- Cl diffusion along the fcc Cu Σ3[1-10](112) STGB: DFT-PBEsol (remark: the same calculation in r2SCAN missed its lab check) energy of substitutional Cl above the most favourable Cl configuration there 0.00 eV, substitutional chlorine–copper vacancy pair energy relative to the most stable chlorine state there 0.33 eV, energy difference between the Cl interstitial or interstitialcy and the most stable state of Cl there 0.71 eV